First-principles data

amorphous InGaZnO4 (cooled at 270 K/ps), Zn atom (bonded to 5 O; to 4 O without the defect; 2.60 Å from the defect) at interstitial H (charge -1; as a hydroxyl; nearest metals Ga at 2.5 Å, Zn at 2.6 Å, Ga at 2.6 Å, In at 2.8 Å and Ga at 3.0 Å)
functional: r²SCAN
remark: such values missed their lab check; a learned potential made the glass; metals trap two of the electrons, and in HSE06 such forms are almost never as stable as charge +1; includes a lasting rearrangement of the glass
electric quadrupole interaction constant C_Q(⁶⁷Zn): -33.3 MHz
quadrupolar asymmetry parameter ηQ: 0.52